| Compound | Symmetry | System | measured | Method | Remark | Bulk modulus K [GPa] |
|---|---|---|---|---|---|---|
| Al7P2As5 | R3m | - | - | PET-OMAD-S (machine-learned potential) | - | 72 |
| B2 ScAg | - | - | - | MACE-MPA-0 (machine-learned potential) | - | 72 |
| InGa2AlO6 | R3 | - | - | SevenNet-0 (machine-learned potential) | - | 185 |
| AgCoO2 | R-3m | on the lattice of NaCoO2 | - | revPBE | - | 243 |
| Bi3 Cs5 Sr2 | I4/mmm | - | - | PBEsol | - | 13 |
| Ge1 Ir1 Ni2 Si2 | Pm | - | - | PET-OMat-S (machine-learned potential) | - | 173 |
| Al1 As2 Ga2 P1 | I-4m2 | - | - | PET-MAD-S 1.6 (machine-learned potential) | - | 69 |
| L12 Pt3Al | - | same cell size and shape as Pt3Ga | - | PBE | - | 205 |
| W | Fm-3m | - | W (Im-3m): bulk modulus = 299 GPa (single crystal, from elastic constants) | GFN1-xTB (tight binding) | doubtful: the cell is unstable against strain in DFT | 286 |
| C4 Hf3 Mo1 | Pm-3m | - | - | r2SCAN | - | 274 |
| Hf1 O9 Pb3 Ti2 | Cmm2 | - | - | SevenNet-0 (machine-learned potential) | - | 73 |
| CdZnO2 | R3m | - | - | PBE | - | 104 |
| Mn3Co2Ni | P-3m1 | - | - | SevenNet-0 (machine-learned potential) | - | 123 |
| CsCl-type RhIn | Pm-3m | - | - | r2SCAN | - | 172 |
| Al3 As3 Ga1 P1 | R3m | - | - | PBEsol | - | 75 |
| B2 Fe2 Mn1 Ni1 | Cmm2 | - | - | SevenNet-l3i5 (machine-learned potential) | - | 242 |